DFT results

DD-PBE0 on HSE06 geometries gives Be on Al's site next to Ge on Al's site in wurtzite AlN in P63mc (charge +1, spin 1/2, about C1 symmetry) a net unpaired spin on all aluminum atoms combined of 0.01 electrons, a net unpaired spin on all beryllium atoms combined of 0.01 electrons, a net unpaired spin on all germanium atoms combined of 0.00 electrons and a net unpaired spin on all nitrogen atoms combined of 0.99 electrons.
PBEsol on HSE06 geometries predicts that an Y–vacancy defect pair (Y_Al–V_O) in corundum (Al₂O₃) (charge +1, spin 1/2, about C1 symmetry) has a net unpaired spin on all aluminum atoms combined of 0.47 electrons, a net unpaired spin on all oxygen atoms combined of 0.30 electrons and a net unpaired spin on all yttrium atoms combined of 0.23 electrons.
PBEsol on HSE06 geometries gives an Al–O defect pair (Al_B–O_N) in h-BN (at the measured lattice, charge 0, spin 1/2, about Cs symmetry) a net unpaired spin on all aluminum atoms combined of 0.25 electrons, a net unpaired spin on all boron atoms combined of 0.44 electrons, a net unpaired spin on all nitrogen atoms combined of 0.26 electrons and a net unpaired spin on all oxygen atoms combined of 0.05 electrons.
HSE06 gives an Al–Y defect pair (Al_Zr–Y_Zr) in baddeleyite (ZrO₂) (charge -1, spin 1/2, about C1 symmetry) (remark: this charge is never the stable one) a net unpaired spin on all aluminum atoms combined of -0.01 electrons, a net unpaired spin on all oxygen atoms combined of 1.02 electrons, a net unpaired spin on all yttrium atoms combined of 0.01 electrons and a net unpaired spin on all zirconium atoms combined of -0.03 electrons.
r2SCAN on HSE06 geometries gives Al on Zr's site next to C on O's site in HfZrO4 in Pc (polar orthorhombic phase, Hf and Zr in alternate (001) planes, charge 0, spin 1/2, on the O site with 1 Hf and 2 Zr at a mean 2.11 Å, about C1 symmetry) a net unpaired spin on all aluminum atoms combined of 0.01 electrons, a net unpaired spin on all carbon atoms combined of 0.75 electrons, a net unpaired spin on all hafnium atoms combined of 0.01 electrons, a net unpaired spin on all oxygen atoms combined of 0.20 electrons and a net unpaired spin on all zirconium atoms combined of 0.02 electrons.
r2SCAN on HSE06 geometries predicts that an Al–Al defect pair (Al_Hf–Al_Hf) in o-HfO₂ in Pca2₁ (charge -1, spin 1/2, about C1 symmetry) (remark: this charge is never the stable one; the electron may be partly the host's own) has a net unpaired spin on all aluminum atoms combined of -0.01 electrons, a net unpaired spin on all hafnium atoms combined of -0.01 electrons and a net unpaired spin on all oxygen atoms combined of 1.02 electrons.